Calculated properties

r2SCAN+rVV10 gives free-standing monolayer 1H-MoS2 at 4% biaxial tension with two S vacancies, one in each face and as close as possible, plus one adsorbed Rh atom (at the relaxed adatom position) a Bader charge of Rh of -0.38 e, a Rh magnetic moment (Hirshfeld) of 0.58 μB, a total spin moment of the cell of 1 μB and a closest Rh–Mo distance of 2.51 Å.
DFT-r2SCAN gives a freestanding 1.77-nm-thick (001)-oriented thin film of NbAs in I41md (12 atomic planes, different top and bottom terminations (top: Nb), ordered array of 8.3 H adatoms per nm² on the upper surface) (remark: not checked against measurements; magnetic here, unlike the bulk, perhaps spuriously) a surface binding energy per adsorbed H atom with respect to ½ H2 (negative if favourable, not ZPE-corrected) of -0.70 eV.
RPBE//r2SCAN+rVV10 predicts that the reaction SiMe3(NEt2) → SiMe3* + NEt2* (SiMe3(NEt2) = (diethylamino)trimethylsilane) on clean Mo(110) (slab cell with a surface area of 1.12 nm²) (remark: r2SCAN+rVV10 missed its lab check on barriers) has a surface reaction barrier starting from the adsorbed state of 1.09 eV and a transition-state energy referenced to the reactants at infinite separation of 2.04 eV.
TASK on r2SCAN geometries gives InAs (space group F-43m) doped with 6.6×10²⁰ cm⁻³ Te occupying 3.7% of the As sublattice (ordered neutral dopants, r2SCAN+rVV10 lattice parameters of the pristine host, spin-orbit coupling neglected) (remark: not checked against measurements) a free-electron density normalized to the dopant density (n/N_dop) of 1.
DFT-r2SCAN predicts that a Zn atom (bonded to 4 O; 3.15 Å from the defect) at an O vacancy (charge +2; the missing O was bonded to 2 In, 1 Ga and 1 Zn; nearest metals Ga at 2.1 Å, In at 2.4 Å, Zn at 2.6 Å, In at 2.8 Å and Zn at 3.2 Å) in a-InGaZnO4 (remark: not checked against measurements; a learned potential made the glass; includes a lasting rearrangement of the glass; without the cell's charged background, about 0.2 eV higher per unit of positive charge; with the core hole its sign may differ) has an initial-state ΔBE(Zn 1s) vs. the Zn mean in the defect-free film of -0.04 eV and an initial-state Zn 1s core-level binding energy shift relative to the same atom in the defect-free structure of 0.21 eV.
LAK ΔSCF on r2SCAN geometries gives an In atom (with a share of the trapped electrons; neighbours O at 2.24, 2.24, 2.26 and 2.32 Å; nearest metal Zn at 2.72 Å; 2.08 Å from the defect) at an O vacancy (charge 0; the missing O was bonded to 3 In and 1 Zn; nearest metals Zn at 1.8 Å, In at 2.1 Å, In at 2.6 Å, In at 2.7 Å and Ga at 3.1 Å) in amorphous mixed oxide of indium, gallium and zinc in the atomic proportions 4:2:3 (remark: not checked against measurements; a learned potential made the glass) an In 3d core-level binding energy shift relative to the In average in the defect-free film of -0.37 eV.
rev-vdW-DF2//r2SCAN+rVV10 predicts that a full inhibitor layer of 3-hexyne (bound by hexyne → C6H9* + ½ H2) on bare Cu(111) (1.48 nm² cell, 2.7 molecules per nm²) (remark: r2SCAN+rVV10 missed its lab check on layers' densities and losses) has a mean ΔEr per molecule of -0.41 eV and a ΔE for re-adding the most weakly bound molecule to the layer of -0.18 eV.
r2SCAN ΔSCF on r2SCAN+rVV10 geometries gives a Sn atom (in C4H14N3Sn; bonded to 3 N, and to O of the surface) of the adsorbed product of the step O-Sn(NMe2)3* + NH3 → O-Sn(NH2)(NMe2)2* + HNMe2 (earlier: Sn(NMe2)4 binds at O-H and loses NMe2 as HNMe2) on SiO2(101) (α-cristobalite, single SiOH: 4.9 nm⁻²) (areal coverage of 0.61 per square nanometer) (remark: not checked against measurements; the product may have lower forms) a core-level Sn 3d5/2 binding-energy shift (relative to Sn bonded to 4 N in gaseous Sn(NMe2)4) of 1.24 eV, an initial-state part of the Sn 3d5/2 shift (relative to Sn bonded to 4 N in gaseous Sn(NMe2)4) of 1.59 eV and a final-state (screening) part of the Sn 3d5/2 shift (relative to Sn bonded to 4 N in gaseous Sn(NMe2)4) of -0.35 eV.
B3LYP-D4/C-PCM with 12 explicit outer waters gives the water-solvated [RuF3(H2O)3] complex (S = 1/2 state in an octahedral environment) an average Ru–F bond length of 1.994 Å, a mean Ru–O(aqua) distance of 2.084 Å, a count of donated hydrogen bonds to outer-sphere water of 6 and a number of hydrogen bonds accepted from outer-sphere water molecules of 6.
LDA on r2SCAN geometries gives slip by 1/6[11-2] on (111) in Pt in Fm-3m (under 3% tensile strain along the plane's normal, counting the work against that constant stress) (remark: not checked against measurements) a generalised stacking fault energy at complete slip, with relaxation restricted to the normal direction of 266 mJ/m².
PBEsol (partly with r2SCAN force constants) + T-matrix predicts that Ge on P's site in zinc-blende BP in F-43m (charge -1) (remark: not checked against measurements) has a ν_res for phonon scattering of 5.4 THz.
ωB97M-V//ωB97X-D3(BJ) gives dissociative ionization of gaseous InH3(AsH3) by electron impact to give InH3 + AsH3⁺ + 2 e⁻ (remark: not checked against measurements) a 0 K thermochemical limit for the reaction of 10.00 eV.
rev-vdW-DF2 gives CH3CHCH2 adsorbed on Al/Sc-terminated Al3Sc(111) (remark: this method missed its lab check) a binding energy to the surface (negative if bound) of -0.87 eV and a reaction energy of formation from gaseous CH4 and gaseous H2 of 1.96 eV.
DFT-r2SCAN predicts that hafnium replacing titanium in Al3Ti in I4/mmm (remark: not checked against measurements) has a solution energy of Hf relative to bulk Hf and bulk Ti of 0.14 eV.
r2SCAN+rVV10 gives a surface O atom (bonded to H and Al, and to Mo of the adsorbate; donating 2 H bonds to O; 0.7 Å above the adsorbate-free surface's top heavy atom) beside intact adsorbed MoOCl4 on hydroxylated α-Al2O3(0001) slab carrying 15.3 bridging OH groups per square nanometer of surface (areal coverage of 0.73 per square nanometer) (remark: a bond of the surface opens) a r(O-H) of 0.99 Å, a r(O-Al) of 2.12 Å, a substrate–adsorbate bond distance d(O–Mo) of 2.04 Å and a minimum hydrogen–acceptor distance in hydrogen bonds donated to oxygen of 1.94 Å.
r2SCAN+rVV10 gives atomic O adsorbed on hydroxylated bixbyite In2O3(111), with 3.4 bridging OH per nm² (surface concentration 0.56E14 cm-2) (remark: not checked against measurements; a bond of the surface opens) a ΔE_ads (negative means binding) of -2.19 eV and an adsorption energy referenced to half a gas-phase O2 molecule of 0.64 eV.